DFT results

When the loss of one H atom from adsorbed CH$_3$CH$_2$OH to the Ru(0001) surface, leaving CH$_2$CH$_2$OH* and H* is calculated with harmonic transition-state theory on rev-vdW-DF2 (remark: this method missed its lab check on barriers), the log10 k$_{fwd}$ (s⁻¹) at 200 °C is 7.1, the log10 k$_{fwd}$ (s⁻¹) at 300 °C is 7.9, the log10 k$_{fwd}$ (s⁻¹) at 400 °C is 8.5, the log10 of the reverse rate constant in s⁻¹ at 300 °C, per site at unit coverages is 5.8 and the log10 of the reactive sticking probability at 300 °C is -1.5.
When the ligand-loss step Al(N(CH$_3$)$_2$)Cl_ads → AlCl_ads + N(CH$_3$)$_2$_ads on the Al/Ni-terminated NiAl(110) slab is calculated with harmonic transition-state theory on optB88-vdW//rev-vdW-DF2 (remark: the same calculation in rev-vdW-DF2 missed its lab check on barriers), the log10 k$_{fwd}$ (s⁻¹) at 200 °C is 2.4, the log10 k$_{fwd}$ (s⁻¹) at 300 °C is 4.3, the log10 k$_{fwd}$ (s⁻¹) at 400 °C is 5.7 and the log10 of the reverse rate constant in s⁻¹ at 300 °C, per site at unit coverages is 11.7.